Calculated properties

When Ca2YAg (P4mm) is calculated with r²SCAN, the product of resistivity and electron mean free path along the least favourable axis is 26.5 ×10⁻¹⁶ Ω m² and the spin polarization P of the electric current is 6 %.

We ran r²SCAN on MnPtSi (P-6m2) and found that its product of resistivity and electron mean free path along the least favourable axis is 14.2 ×10⁻¹⁶ Ω m² and its spin polarization P of the electric current is 24 %.

We ran r²SCAN on BaSr2Mg2In2 (R-3m) and found that its product of resistivity and electron mean free path along the least favourable axis is 73.2 ×10⁻¹⁶ Ω m².

We ran r²SCAN on La2PdO5 (I4/m) and found that its product of resistivity and electron mean free path along the least favourable axis is 116 ×10⁻¹⁶ Ω m² and its spin polarization P of the electric current is -100 %.

When Mn5GeB2 (I4/mcm) is calculated with r²SCAN, the product of resistivity and electron mean free path along the least favourable axis is 19.4 ×10⁻¹⁶ Ω m² and the spin polarization P of the electric current is 13 %.

When WMo7 (R-3m) is calculated with r²SCAN, the product of resistivity and electron mean free path along the least favourable axis is 8.03 ×10⁻¹⁶ Ω m².

When Mg3Pt12Zn (P4/mmm) is calculated with r²SCAN, the product of resistivity and electron mean free path along the least favourable axis is 8.62 ×10⁻¹⁶ Ω m².

We ran r²SCAN+rVV10 on Sr8P5 (C2/m) and found that its product of resistivity and electron mean free path along the least favourable axis is 263 ×10⁻¹⁶ Ω m² and its spin polarization P of the electric current is 11 %.

We ran r²SCAN on Pd2TaGa (P4/mmm) and found that its product of resistivity and electron mean free path along the least favourable axis is 11.3 ×10⁻¹⁶ Ω m².

When Hf4RuCu (P4/mmm) is calculated with r²SCAN, the product of resistivity and electron mean free path along the least favourable axis is 30.5 ×10⁻¹⁶ Ω m².

When ScCu2Zn2 (I4/mmm) is calculated with r²SCAN, the product of resistivity and electron mean free path along the least favourable axis is 10.4 ×10⁻¹⁶ Ω m².

When Sc4Ni5Zn (P4/mmm) is calculated with r²SCAN, the product of resistivity and electron mean free path along the least favourable axis is 12.7 ×10⁻¹⁶ Ω m².

When Ca8Ir2Au (Cm) is calculated with r²SCAN, the product of resistivity and electron mean free path along the least favourable axis is 50.9 ×10⁻¹⁶ Ω m².

When Au8Sn2Ge (C2/m) is calculated with r²SCAN, the product of resistivity and electron mean free path along the least favourable axis is 17.9 ×10⁻¹⁶ Ω m².

We ran r²SCAN on Ca2Al3 (Fdd2) and found that its product of resistivity and electron mean free path along the least favourable axis is 38.2 ×10⁻¹⁶ Ω m².

We ran r²SCAN on Ho3Mn3Ga2Si (P-62m) and found that its product of resistivity and electron mean free path along the least favourable axis is 130 ×10⁻¹⁶ Ω m².